crystal & space group & system & functional & remark & energy relative to the unstrained structure [meV per atom] & average in-plane stress (tensile positive) [GPa] \\
\hline
W2MoS6 & P3m1 & +3% biaxial strain in the (0001) plane, other dimensions held & r2SCAN+D3(BJ) & - & 29.54 & 8.298 \\
In3GaSe3S & P3m1 & -2% biaxial strain in the (0001) plane & r2SCAN+D3(BJ) & - & 6.964 & -2.088 \\
MoSSe & P3m1 & (0001) in-plane biaxial strain of -3% & GFN1-xTB (tight binding) & doubtful: it relaxed to a cell whose proportions differ from the given one's by over 8% & 19.01 & -5.588 \\
ordered CuAl$_{0.25}$Ga$_{0.75}$O$_{2}$ & P$\bar{3}$m1 & (0001) in-plane biaxial strain of -1.2% & PBE & - & 2.999 & -3.552 \\